We ran PBEsol on r2SCAN geometries on interstitial Sb in Ti5Si3 in P63/mcm (remark: not checked against measurements; it pushes an atom of Si off its site) and found that its Sb defect formation energy (reference: elemental bulk Sb) is 0.34 eV. When interstitial Ag in RhSi in Pnma is calculated with optB86b-vdW on r2SCAN geometries (remark: not checked against measurements; it pushes an atom of Rh off its site), the Ag defect formation energy (reference: elemental bulk Ag) is 3.82 eV. We ran optB86b-vdW on r2SCAN geometries on Au on V's site in VN in P-6m2 (remark: not checked against measurements) and found that its defect formation energy of dissolved Au, chemical potentials fixed by bulk Au and bulk V is 7.47 eV. We ran r2SCAN on the point defect Re<sub>W</sub> in tetragonal WSi<sub>2</sub> in I4/mmm, no. 139 (element-rich limits at μ<sub>i</sub> = μ<sub>i</sub>(pure element) or where a vacancy formation energy reaches zero, other compounds neglected) (remark: not checked against measurements; may not be converged with the cell's size) and found that its solution energy of Re under W-rich conditions, relative to bulk Re is 0.00 eV and its solution energy of Re under Si-rich conditions, relative to bulk Re is -0.93 eV. We ran PBEsol on r2SCAN geometries on an excess Ta atom in non-crystalline Al<sub>2</sub>O<sub>3</sub> (q = +1, midgap Fermi level, mean over the most stable site in each supercell) (remark: not checked against measurements; a learned potential made the glass; this method may prefer other sites) and found that its formation energy in the Ta-rich limit (bulk Ta reference) is 2.86 eV and its E<sub>sol</sub> vs. isolated Ta atom is -6.07 eV. When the point defect B<sub>i</sub> in tetragonal RuO<sub>2</sub> in P4<sub>2</sub>/mnm, no. 136 (B in its ground-state site, adjacent to 4 O, reference state: alpha-rhombohedral boron) is calculated with PBEsol on rescaled r2SCAN geometries (remark: not checked against measurements; run without spin, though r2SCAN would give the crystal moments), the energy of solution ΔE<sub>sol</sub> (ZPE not included) is -1.54 eV. We ran r2SCAN on the point defect Be<sub>Ti</sub> in orthorhombic TiSi in Pnma, no. 62 (element-rich limits at μ<sub>i</sub> = μ<sub>i</sub>(pure element) or where a vacancy formation energy reaches zero, other compounds neglected) (remark: not checked against measurements) and found that its solution energy of Be under Ti-rich conditions, relative to bulk Be is 3.45 eV and its solution energy of Be under Si-rich conditions, relative to bulk Be is 1.84 eV. When interstitial Mo in V2AlC in P63/mmc is calculated with r2SCAN (remark: not checked against measurements; it pushes an atom of Al off its site), the Mo defect formation energy (reference: elemental bulk Mo) is 4.53 eV. When the point defect In<sub>N</sub> in hexagonal NbN in P-6m2, no. 187 (element-rich limits at μ<sub>i</sub> = μ<sub>i</sub>(pure element) or where a vacancy formation energy reaches zero, other compounds neglected) is calculated with RPBE on r2SCAN geometries (remark: not checked against measurements), the solution energy of In under Nb-rich conditions, relative to bulk In is 9.66 eV and the solution energy of In under N-rich conditions, relative to bulk In is 11.57 eV. We ran rev-vdW-DF2 on r2SCAN+rVV10 geometries on one Ne atom in amorphous-phase Al<sub>3</sub>O<sub>3</sub>N (deepest energy well in a single cell, centered 2.24 Å from the closest atom of the undisturbed matrix, with a closest contact of 2.38 Å between Ne and O) (remark: not checked against measurements; a learned potential made the glass) and found that its solution energy E<sub>sol</sub> (gas-phase reference, negative = bound) is 0.99 eV. When F trapped at a vacancy of Ta in Ta4N5 in I4/m (F next to 2 Ta and 3 N, including the vacancy's formation, F taken from HF with release of H2, removed Ta referred to the pure element) is calculated with r2SCAN (remark: not checked against measurements), the energy of solution ΔE<sub>sol</sub> (ZPE not included) is 3.72 eV and the solution energy E<sub>sol</sub> including zero-point energy is 3.68 eV. We ran optB86b-vdW on r2SCAN geometries on the point defect Ir<sub>W</sub> in hexagonal WC in P-6m2, no. 187 (remark: not checked against measurements) and found that its defect formation energy of dissolved Ir, chemical potentials fixed by bulk Ir and bulk W is 1.96 eV.